HoTlTe4 (P4/nbm, No. 125) by the study of doping limits (r2SCAN+rVV10, against HSE06's band edges) → n-type doping limit (E_CBM − EF) 0.39 eV
Sn2HfO6 (Pnnm, No. 58) by DFT-r2SCAN → G-modulus 102 GPa, Young's modulus 263 GPa
diamond cubic Si (Fd-3m), Al on Si's site by the study of a defect (r2SCAN, against HSE06's band edges) → defect formation energy at mid-gap under the most favorable growth conditions 0.88 eV
Ti4NaTe8 (R-3m, No. 166) by r2SCAN+rVV10 → calculated band-gap energy 0.00 eV
OsMgO4 (010) (Cmmm, No. 65) by r2SCAN+rVV10 → semi-local DFT electron affinity (EA) 5.74 eV, semilocal ionisation potential IP = E_vac − EV 6.18 eV
LN-type zinc metastannate by r2SCAN+rVV10 → crystallographic density Dx 6.91 g/cm3, energy relative to the most stable decomposition products 22 meV atom⁻¹, E_coh 4.56 eV per atom
WHo2O6 (P2/c, No. 13) by DFT-r2SCAN → atomic volume 12.2 A^3/atom
Ce3GaC (Pm-3m), (111) surface by DFT-r2SCAN → E_surf 1.13 J m⁻²
B2 CoTi (110) (Pm-3m, No. 221) by DFT-r2SCAN → E_vac − EF 4.17 eV
SnZnSrSe4 (Ama2, No. 40) by DFT-HSE06 → calculated band-gap energy 2.69 eV [measured: SnZnSrSe4 (orthorhombic): band gap 1.82 eV]
Ba2O (R-3m, No. 166) by r2SCAN+rVV10 → formation energy from the elements -1.75 eV per atom
SnSr2Se3F2 (131) (Pnma, No. 62) by DFT-r2SCAN → E_surf 0.45 J m⁻²
Zn2SeS (P-4m2, No. 115) by r2SCAN+D4 → G-modulus 33 GPa, Young's modulus 86 GPa
Zr5Sb3S (P63/mcm, No. 193) by DFT-PBEsol → bulk modulus B 128 GPa
HgCrO4 (Cmcm) by DFT-r2SCAN → bulk modulus B 49 GPa
Nd2TeS2 (Pnma, No. 62) by DFT-HSE06 (remark: 4f levels left out) → calculated band-gap energy 0.70 eV
Ba3SeO6 (C2/m) by DFT-HSE06 → calculated band-gap energy 4.55 eV
Ge8Si15CS48 (11-1) (P1, No. 1) by DFT-r2SCAN → E_surf 0.32 J m⁻²
Zn2GeS4 (I-42m) by HSE06+D3 → net spin moment 0.00 μ_B/atom
AlMo4V5 (P4/mmm, No. 123) by DFT-r2SCAN → formation energy from the elements -0.16 eV per atom
BiInO3 (bismuth indate) (Pna21, No. 33) by HSE06 (on a learned potential's structures, which DFT didn't relax again where its forces were small, with any size correction from that potential's own relaxations, and in HSE06's lattice) (remark: here with no correction for the supercell's size) → V_O hopping barrier E_mig for the easiest percolating pathway at the HSE06 level 0.48 eV
GaV8 (I4/mmm, No. 139), interstitial He atom by DFT-r2SCAN → He binding energy (one added atom) -3.28 eV, relaxation volume of one He interstitial 6.0 Å³, Δμ_tot of the cell upon incorporation of a single He atom 0.00 Bohr magnetons
Al26ScP27 (F-43m, No. 216) by B3LYP → calculated band-gap energy 2.98 eV
Th2N2Te (001) (I4/mmm, No. 139) by r2SCAN+rVV10 (remark: may be polar) → E_surf 1.75 J m⁻²